{"formula": "MnP2O7", "sg": "P-1", "xc": "r2SCAN+U", "largest spin moment within a sphere [μB]": 2.58}
{"formula": "PbAc2CoO6", "sg": "P21/c", "xc": "r2SCAN+U", "largest spin moment within a sphere [μB]": 2.60, "best other order less best altermagnet [meV per magnetic atom]": -1.4}
{"formula": "NiRuSb4", "sg": "P2/m", "xc": "r2SCAN", "largest spin moment within a sphere [μB]": 0.41}
{"formula": "TlFeScCl6", "sg": "C2", "xc": "r2SCAN+U+rVV10", "largest spin moment within a sphere [μB]": 3.62}
{"formula": "Na6MnBr8", "sg": "Fm-3m", "xc": "r2SCAN+U+rVV10", "largest spin moment within a sphere [μB]": 4.59}
{"formula": "Sr2MnIr4Ge3", "sg": "P-4m2", "xc": "r2SCAN", "largest spin moment within a sphere [μB]": 3.71}
{"formula": "Rb2Cu2PaTe4", "sg": "C2/m", "xc": "r2SCAN+rVV10", "largest spin moment within a sphere [μB]": 1.07}
{"formula": "Sr3Ni2Rh7", "sg": "R-3m", "xc": "r2SCAN", "largest spin moment within a sphere [μB]": 0.62}
{"formula": "C12H6MnN2O4", "sg": "C2/c", "xc": "r2SCAN+rVV10", "largest spin moment within a sphere [μB]": 4.15}
{"formula": "Y2FeNi3P4", "sg": "P-4m2", "xc": "r2SCAN", "largest spin moment within a sphere [μB]": 2.12}
{"formula": "Sc2Co5ZnSi2", "sg": "P4/mbm", "xc": "r2SCAN", "largest spin moment within a sphere [μB]": 1.04, "mean spin splitting in the top 1 eV of filled states [eV]": 0.037, "mean spin splitting in the bottom 1 eV of empty states [eV]": 0.034, "largest spin polarisation of a current [%]": 35, "best other order less best altermagnet [meV per magnetic atom]": 2.5}
{"formula": "K4Fe2O5", "sg": "P21/c", "xc": "r2SCAN+U", "largest spin moment within a sphere [μB]": 3.63, "best other order less best altermagnet [meV per magnetic atom]": -78}
{"formula": "Sr2HfVO6", "sg": "C2/m", "xc": "r2SCAN+U", "largest spin moment within a sphere [μB]": 0.78}
{"formula": "FeCu3", "sg": "P4/mmm", "xc": "r2SCAN", "largest spin moment within a sphere [μB]": 2.95}
{"formula": "Co2(TeO3)F2", "sg": "Pnma", "xc": "r2SCAN+U", "largest spin moment within a sphere [μB]": 2.62, "mean spin splitting in the top 1 eV of filled states [eV]": 0.014, "mean spin splitting in the bottom 1 eV of empty states [eV]": 0.012, "best other order less best altermagnet [meV per magnetic atom]": 0.3}
{"formula": "V3Pd6Pt2", "sg": "P-1", "xc": "r2SCAN", "largest spin moment within a sphere [μB]": 1.58}
{"formula": "MnCoB3", "sg": "Cmcm", "xc": "r2SCAN", "largest spin moment within a sphere [μB]": 2.59}
{"formula": "MnO(SO4)", "sg": "P-1", "xc": "r2SCAN+U", "largest spin moment within a sphere [μB]": 3.04}
{"formula": "TiVNi", "sg": "P4/nmm", "xc": "r2SCAN", "largest spin moment within a sphere [μB]": 0.59}
{"formula": "Co2HfIn", "sg": "Fm-3m", "xc": "r2SCAN", "largest spin moment within a sphere [μB]": 1.38}
{"formula": "Rb2RuBrCl5", "sg": "I4mm", "xc": "r2SCAN+rVV10", "largest spin moment within a sphere [μB]": 1.35}
{"formula": "MgZrCoNi", "sg": "F-43m", "xc": "r2SCAN", "largest spin moment within a sphere [μB]": 1.46}
{"formula": "V4MnFe", "sg": "C2/m", "xc": "r2SCAN", "largest spin moment within a sphere [μB]": 2.15}
{"formula": "Hf2CoSi2", "sg": "C2/m", "xc": "r2SCAN", "largest spin moment within a sphere [μB]": 0.81}